* HgZn2S2Se (11-20) (space group R3m, no. 160), 5.9 Å thick: r²SCAN E_vac − E_CBM 3.97 eV
* AuSnBi2 (space group Pmmn), (100) surface, 5.9 Å film: GGA-PBEsol (remark: doubtful) DOS near E_F (about ±0.2 eV) 0.535 states/eV per atom
* PdZrMoSe6 (space group Cm, no. 8): r2SCAN+D3(BJ) DOS near E_F (about ±0.2 eV) 0.230 states/eV per atom
* C15 NbCo2 (space group Fd-3m, no. 227), As dopant on a Co site, substitution level 1/16: r²SCAN unit-cell parameter a 6.699 Å, mean dopant–neighbour distance over the 6 closest atoms 2.383 Å, per-atom volume change ΔV/V_0 1.119 %
* SmRh6Ge4 (space group P-6m2, no. 187): optPBE-vdW DOS near E_F (about ±0.4 eV) 0.940 states/eV per atom, spin polarization P close to the Fermi level 52.71 %
* TaCu2 (11-20) (space group P6/mmm, no. 191), 6.3 Å thick: HSE06 DOS near E_F (about ±0.2 eV) 0.675 states/eV per atom
* cadmium carbodiimide (space group R-3m, no. 166), Al dopant on a C site, substitution level 1/16: GGA-PBEsol substitution energy E_sub 2.46 eV
* Ag2AlBO4 (space group I-4, no. 82): HSE06 calculated bandgap energy 2.47 eV
* Mo2CoIr2Si4 (space group Imm2): r²SCAN volume per atom 15.3 Å³ per atom
* Hf2PdSb3 (space group P-4m2, no. 115), Pt dopant on a Pd site, substitution level 1/4: GGA-PBEsol substitution energy E_sub -0.18 eV
* BaIr2Sn2 (space group I4/mmm, no. 139): PET-MAD-S 1.6 (machine-learned potential) volume per atom 24.0 Å³ per atom
* Y2ScAs2 (space group P4/mbm), Al substituting for As, 1 in 12: GGA-PBEsol DOS near E_F (about ±0.4 eV) 0.742 states/eV per atom